First-principles data

The point defect Br<sub>S</sub> in tetragonal uranium oxysulfide (UOS) (P4/nmm) (1/8 substitution) was studied in PBEsol+U+SOC, where its net spin magnetisation per cell equals 12.51 μB, its maximum local spin moment equals 1.647 μB and its largest single-atom μ<sub>orb</sub> (magnitude) equals 3.576 μB.
Au substituting for Pt (site 2 of 4) in MnFe3Pt4Ni8 (Pmm2) (12.5% Au) was studied in DFT-PBEsol, where its unit cell dimension a equals 3.648 Å, its unit cell dimension b equals 3.642 Å, its cell parameter along the c axis equals 14.55 Å, its mean distance between the dopant and its 12 nearest neighbours equals 2.630 Å and its relative change in mean atomic volume equals 0.543 %.
Within DFT-PBEsol, monoclinic As<sub>2</sub>Rh<sub>2</sub>Sr (P2<sub>1</sub>/c) is found to have a lowest zone-center optical phonon frequency (negative if imaginary) of 32.29 cm-1.
Within HSE06+D3, a free-standing 2D crystal of monoclinic PtSe<sub>4</sub>Ti (C2/m) (3 monolayers) is found to have an ionisation energy of 5.8 eV.
Within DFT (r2SCAN), a neutral Ag vacancy (site 3 of 4) in AuAg4Ga (Amm2) (36-atom cell) is found to have a density of states N(E) averaged over approximately E<sub>F</sub> ± 0.4 eV of 0.266 states/eV per atom.
Within TM, the point defect V<sub>Cu</sub>[0] in cubic CuNi<sub>4</sub>Zr (F-43m) (24-atom host supercell, chemical potentials taken from the elemental phases) (remark: doubtful: it includes the strain energy of another functional's geometry) is found to have a formation energy of 2.2 eV.
Within optB88-vdW, the point defect Zn<sub>Ge</sub> in cubic GeIrV<sub>6</sub> (Pm-3) (1/4 substitution) is found to have a density of states N(E) averaged over approximately E<sub>F</sub> ± 0.4 eV of 1.042 states/eV per atom.
Within PBEsol+DMFT, the (100) surface plane of tetragonal dicobalt boride (Co<sub>2</sub>B) (I4/mcm) (slab thickness = 9.8 Å) is found to have a highest long-lived on-site d-electron moment in the paramagnetic (PM) phase of 1.031 μB, a max. instantaneous d moment of 1.636 μB and a mass enhancement m*/m of 2.236.
The (110) surface of Ti2VSn (P4/mmm) (7.0 Å film) was studied in DFT (r2SCAN), where its density of states N(E) averaged over approximately E<sub>F</sub> ± 0.2 eV equals 1.144 states/eV per atom.
Within BEEF-vdW, monoclinic C<sub>2</sub>N<sub>3</sub>OZr<sub>6</sub> (C2/m) (remark: doubtful: it includes the strain energy of another functional's geometry) is found to have an E<sub>mix</sub> (ref. Zr<sub>6</sub>C<sub>5</sub>O and Zr<sub>6</sub>N<sub>5</sub>O, both C2/m) of -38.70 meV per atom.
The point defect Nb<sub>Ta</sub> (site 3 of 5) in trigonal CN<sub>6</sub>Ta<sub>5</sub>W<sub>2</sub> (P3m1) (doped with 6.67% niobium) was studied in DFT (r2SCAN), where its density of states N(E) averaged over approximately E<sub>F</sub> ± 0.4 eV equals 0.291 states/eV per atom.
Within vdW-DF, the (11-20) surface of Zn5Se3Te2 (R3m) (6.2 Å film) is found to have an electron affinity (EA) of 3.3 eV.
Within HSE06+D3(BJ), the point defect Te<sub>V</sub>[0] in triclinic Pt<sub>2</sub>S<sub>4</sub>Te<sub>2</sub>V (P-1) (supercell size: 36 atoms) is found to have a density of states N(E) averaged over approximately E<sub>F</sub> ± 0.4 eV of 0.084 states/eV per atom, a spin polarization around the Fermi energy of 13.52 %, a net spin magnetisation per cell of 5.01 μB and a maximum local spin moment of 1.942 μB.
A neutral C vacancy (next to 6 Nb) in HfNbInC (P-3m1) (32-atom cell) was studied in hybrid DFT (HSE06), where its density of states N(E) averaged over approximately E<sub>F</sub> ± 0.4 eV equals 0.355 states/eV per atom.
Within HISS, the point defect O<sub>i</sub>[0] in rhombohedral Ir<sub>3</sub>Y<sub>2</sub>Zn (R-3m) (supercell size: 24 atoms) is found to have a density of states N(E) averaged over approximately E<sub>F</sub> ± 0.4 eV of 0.431 states/eV per atom.
Within DFT-PBEsol, a (11-20)-oriented trigonal ordered Ga<sub>0.25</sub>Al<sub>0.75</sub>As<sub>0.75</sub>Sb<sub>0.25</sub> surface (P3m1) (slab thickness = 10.2 Å) is found to have an ionisation energy of 5.1 eV.
Within DFT (r2SCAN), Te substituting for P in In2Al3PAs4 (P1) (1 in 4) is found to have a substitutional energy of 1.4 eV.
Within hybrid DFT (HSE06), the point defect H<sub>i</sub>[0] in monoclinic CrF<sub>6</sub>GaIn (C2) (supercell size: 27 atoms) is found to have a computed widest gap in the density of states around E<sub>F</sub> of 2.914 eV, a computed occupied-unoccupied gap of 2.914 eV, a net spin magnetisation per cell of 11 μB and a maximum local spin moment of 3.301 μB.
The (100) surface of SrIn2I4 (C2/m) (12.2 Å film) was studied in hybrid DFT (HSE06), where its computed band gap equals 3.2 eV.
orthorhombic Fe<sub>4</sub>Ni<sub>5</sub>Pd (Pmmm) was studied in BEEF-vdW, where its density of states N(E) averaged over approximately E<sub>F</sub> ± 0.4 eV equals 0.854 states/eV per atom, its spin polarization around the Fermi energy equals -56.87 % and its maximum local spin moment equals 2.825 μB.
The point defect Se<sub>In</sub> in w-indium nitride (1/24 substitution) was studied in DFT (r2SCAN), where its substitutional energy equals 4.5 eV.
Within DFT (r2SCAN), a neutral Ag vacancy (next to 11 Ag and 1 Cr) in CrAg8 (I4/mmm) (27-atom cell) is found to have an avg. 1NN radial relaxation around the defect (+ outward, − inward) of -0.030 Å and a largest displacement of a host atom of 0.038 Å.
Within DFT (r2SCAN), the point defect Ag<sub>Pd</sub> (9-fold site) in orthorhombic Pd<sub>3</sub>S (Cmcm) (1/24 substitution) is found to have a unit cell dimension a of 7.425 Å, a unit cell dimension b of 5.375 Å, a cell parameter along the c axis of 6.349 Å, a mean distance between the dopant and its 2 nearest neighbours of 2.530 Å and a relative change in mean atomic volume of 0.372 %.
The point defect v<sub>O</sub>[0] (next to 2 Al and 1 V) in monoclinic aluminum vanadate (AlVO<sub>4</sub>) (P2/c) (supercell size: 24 atoms) was studied in hybrid DFT (HSE06), where its avg. 1NN radial relaxation around the defect (+ outward, − inward) equals 0.227 Å and its largest displacement of a host atom equals 0.428 Å.